DFT results

Task: estimate the MACE-MPA-0+D3(BJ) (machine-learned potential) result for InGaAs2 [P3m1] (2 + 2 superlattice).
Answer: θD from the mean sound velocity 242.6 K

Task: estimate the PET-OMat-S (machine-learned potential) result for HfZrTiAlN [Amm2] (1 + 1 superlattice).
Answer: B0 135 GPa

Q: What does SCAN+rVV10 give for ordered Ta3Al0.5Ga0.5 [Amm2] (1 + 1 superlattice) (remark: doubtful: it includes the strain energy of another functional's geometry)?
A: The formation energy from the elements is -0.17 eV/atom.

Task: estimate the PBEsol result for TaNbCo3Ru [P2/c] (2 + 2 superlattice).
Answer: atomic volume 12.9 Å3/atom